Calculated properties

Task: estimate the hybrid DFT (HSE06) result for Ge substituting for Si neighboring a F interstitial in alpha-quartz SiO₂ (in its lowest form at each charge) (remark: not checked against measurements).
Answer: E_f(strained) − E_f(unstrained) for q = -1 at EF = E_VBM, hydrostatic ΔV/V0 = -1.5% 80 meV, E_f(strained) − E_f(unstrained) for q = -1 at EF = E_VBM, hydrostatic ΔV/V0 = +1.5% -81 meV, formation energy at -2% (001) biaxial strain relative to the unstrained crystal, charge state -1, Fermi level at the valence band maximum 279 meV, E_form(ε = -1%) − E_form(ε = 0), uniaxial σ ∥ [100], q = -1, EF = EV, lowest-energy orientation 45 meV and E_form(ε = +1%) − E_form(ε = 0), uniaxial σ ∥ [100], q = -1, EF = EV, lowest-energy orientation -92 meV

Q: What does hybrid DFT (HSE06) give for La substituting for Hf neighboring an O-site vacancy in monoclinic HfO₂ (in its lowest form at each charge) (remark: not checked against measurements)?
A: The E_f(strained) − E_f(unstrained) for q = +1 at EF = E_VBM, hydrostatic ΔV/V0 = -1.5% is 145 meV, the E_f(strained) − E_f(unstrained) for q = +1 at EF = E_VBM, hydrostatic ΔV/V0 = +1.5% is -177 meV, the formation energy at -2% (001) biaxial strain relative to the unstrained crystal, charge state +1, Fermi level at the valence band maximum is 195 meV, the formation energy at +2% (001) biaxial strain relative to the unstrained crystal, charge state +1, Fermi level at the valence band maximum is -306 meV, the ΔEf (q = +1, EF = E_VBM) at -1% strain under uniaxial stress along [100] is -1 meV and the ΔEf (q = +1, EF = E_VBM) at +1% strain under uniaxial stress along [100] is -14 meV.